DFT results

| Compound | Case | Method | Remark | σ$_{peak}$ (O K-edge absorption, 1st of 4 peaks) [Mb] | O K-edge XAS intensity at the top of peak 2 of 4 (as a cross section) [Mb] | σ$_{peak}$ (O K-edge XAS, peak 3 of 4) [Mb] | O K-edge absorption cross section at the 4th of 4 peaks [Mb] |
|---|---|---|---|---|---|---|---|
| amorphous InGaZnO4 of low density (5.53 g/cm³) | O atom (neighbours In at 2.06 Å (which has 5 O), In at 2.10 Å (5 O), In at 2.12 Å (5 O), Zn at 2.23 Å (5 O)), defect-free, quenched sample 4, 1 eV broadening, energy scale calibrated to ZnO's measured peak | r2SCAN with a full core hole | not checked against measurements; a learned potential made the glass | 1.00 | 0.82 | 0.65 | 0.46 |